First-principles data

isolated system of one neutral nitrogen atom and one neutral oxygen atom, lowest-lying electronic state obtained by scalar-relativistic r2SCAN -> E(next) − E(lowest) for the electron configurations found at R = 0.7 Å 0.20 eV
an isolated pair of neutral Ca and Rb atoms, lowest electronic state found by scalar-relativistic r2SCAN -> E(next) − E(lowest) for the electron configurations found at R = 1 Å 0.47 eV, E(next) − E(lowest) for the electron configurations found at R = 1.2 Å 0.19 eV, E(next) − E(lowest) for the electron configurations found at R = 1.3 Å 0.40 eV, E(next) − E(lowest) for the electron configurations found at R = 1.4 Å 0.17 eV, E(next) − E(lowest) for the electron configurations found at R = 1.5 Å 0.04 eV, E(next) − E(lowest) for the electron configurations found at R = 1.6 Å 0.04 eV
isolated system of one neutral cobalt atom and one neutral thallium atom, lowest-lying electronic state obtained by scalar-relativistic r2SCAN -> E(next) − E(lowest) for the electron configurations found at R = 0.35 Å 0.09 eV, E(next) − E(lowest) for the electron configurations found at R = 0.4 Å 0.33 eV, E(next) − E(lowest) for the electron configurations found at R = 0.45 Å 0.51 eV, E(next) − E(lowest) for the electron configurations found at R = 0.8 Å 0.21 eV, E(next) − E(lowest) for the electron configurations found at R = 0.9 Å 0.46 eV, E(next) − E(lowest) for the electron configurations found at R = 1 Å 0.36 eV
isolated system of one neutral iron atom and one neutral niobium atom, lowest-lying electronic state obtained by scalar-relativistic r2SCAN -> E(next) − E(lowest) for the electron configurations found at R = 0.9 Å 0.37 eV, E(next) − E(lowest) for the electron configurations found at R = 1 Å 0.37 eV, E(next) − E(lowest) for the electron configurations found at R = 1.1 Å 0.30 eV, E(next) − E(lowest) for the electron configurations found at R = 1.2 Å 0.10 eV, E(next) − E(lowest) for the electron configurations found at R = 1.3 Å 0.06 eV, E(next) − E(lowest) for the electron configurations found at R = 1.4 Å 0.01 eV
isolated system of one neutral mercury atom and one neutral thallium atom, lowest-lying electronic state obtained by scalar-relativistic r2SCAN -> E(next) − E(lowest) for the electron configurations found at R = 2.6 Å 0.61 eV, E(next) − E(lowest) for the electron configurations found at R = 2.8 Å 0.42 eV
isolated system of one neutral nitrogen atom and one neutral iron atom, lowest-lying electronic state obtained by scalar-relativistic r2SCAN -> E(next) − E(lowest) for the electron configurations found at R = 0.125 Å 0.74 eV, E(next) − E(lowest) for the electron configurations found at R = 0.15 Å 0.55 eV, E(next) − E(lowest) for the electron configurations found at R = 0.2 Å 0.12 eV, E(next) − E(lowest) for the electron configurations found at R = 0.25 Å 0.37 eV, E(next) − E(lowest) for the electron configurations found at R = 0.3 Å 0.23 eV, E(next) − E(lowest) for the electron configurations found at R = 0.35 Å 0.03 eV
isolated system of one neutral silver atom and one neutral gold atom, lowest-lying electronic state obtained by scalar-relativistic r2SCAN -> E(next) − E(lowest) for the electron configurations found at R = 1.3 Å 0.57 eV
an isolated pair of neutral Be and K atoms, lowest electronic state found by scalar-relativistic r2SCAN -> E(next) − E(lowest) for the electron configurations found at R = 1.4 Å 0.32 eV, E(next) − E(lowest) for the electron configurations found at R = 1.5 Å 0.27 eV, E(next) − E(lowest) for the electron configurations found at R = 1.6 Å 0.15 eV, E(next) − E(lowest) for the electron configurations found at R = 1.8 Å 0.23 eV, E(next) − E(lowest) for the electron configurations found at R = 2 Å 0.65 eV, E(next) − E(lowest) for the electron configurations found at R = 2.2 Å 0.43 eV